| Crystal | Space group | Case | Functional | Result |
|---|---|---|---|---|
| C22H36N2O8S2 | P-1 | - | r2SCAN+rVV10 | m*$_{DOS}$ (electrons) 4.9 m_e; effective density of states in the conduction band at 300 K 2.7e+20 cm^-3; energy difference between the first and second conduction bands 0.78 eV; effective mass of holes 14 m_e; valence band DOS mass 7.7 m_e; effective DOS N$_{v}$ (T = 300 K) 5.4e+20 cm^-3 |
| ytterbium zinc antimonide (YbZn$_{2}$Sb$_{2}$) | P$\bar{3}$m1, #164 | 121Sb Mössbauer spectrum | r2SCAN+rVV10 | antimony isomer shift referenced to InSb 1.46 mm/s; Sb Mössbauer quadrupole coupling constant e²qQ 1.89 mm/s; electric field gradient V$_{zz}$ at Sb -4.32 ×10²¹ V/m²; asymmetry parameter η of the Sb EFG tensor 0.00 |
| Ni$_{6}$RhZn intermetallic | P4/mmm, #123 | - | r2SCAN | volume 11.3 A^3/atom |
| C4H9Br2NO2 | P212121 | - | r2SCAN+rVV10 | electric field gradient V$_{zz}$ at N 2.69 ×10²¹ V/m²; asymmetry parameter η of the N EFG tensor 0.22; N quadrupolar coupling constant C$_{Q}$ (absolute value) 1.33 MHz; highest zero-field quadrupole resonance frequency of the N nuclei 1.07 MHz |